Simulation summary

When a Ga atom (bonded to 3 O and 1 H; to 4 O without the defect; 1.72 Å from the defect) at an O vacancy holding one H (charge +1; as H on metal; the missing O was bonded to 1 In and 2 Ga; nearest metals Ga at 1.8 Å, Ga at 1.8 Å, In at 2.2 Å, Zn at 3.4 Å and In at 3.4 Å) in amorphous InGaZnO4 of low density (5.53 g/cm³) is calculated with LAK on r2SCAN geometries (remark: such values missed their lab check; a learned potential made the glass), the ⁷¹Ga C_Q is 24.8 MHz. When a Ga atom (bonded to 4 O; 2.57 Å from the defect) at interstitial H (charge -1; as a hydroxyl; nearest metals Ga at 2.5 Å, Ga at 2.6 Å, Ga at 2.6 Å, Ga at 2.7 Å and Ga at 3.0 Å) in amorphous Ga2O3 is calculated with r2SCAN (remark: such values missed their lab check; a learned potential made the glass; metals trap two of the electrons, and in HSE06 such forms are almost never as stable as charge +1), the ⁷¹Ga C_Q is 16.9 MHz and the quadrupolar asymmetry is 0.82.